Computed values

[rev-vdW-DF2] NbW3Te8 in #25: calculated energy gap = 0.00 eV
[r²SCAN] CoPd2Si6 in #139, on the lattice of CoNi2Si6: calculated energy gap = 0.00 eV